Calculated properties

Compound  System  Functional  Remark  Ru 3d5/2 chemical shift referenced to the substrate's own Ru 3d5/2 line [eV]
bare RuAl(110) surface  surface Ru atom (bonded to H, 6 Al and 4 Ru, and to Si of the adsorbate; 0.1 Å above the adsorbate-free surface's top heavy atom; one of 4 alike) beside reacted Si2H6 (split into 2 × SiH (on Ru) and 4 × H (on Ru)), adsorbate coverage of 1.00 per nm²  RPBE ΔSCF on r2SCAN+rVV10 geometries  its lab check passed, but had no case like this; other products may be lower  0.36